crystal  space group  system  theory  remark  surface energy [J/m2]
Ba2Ag  Pnma  (010) surface, 9.5 Å film  GGA-PBEsol  -  0.45
Ag5Pd2La4(100) slab  P2/m, No. 10  14.8 Å thin film  r2SCAN+SOC  doubtful: it includes the strain energy of another functional's geometry  0.88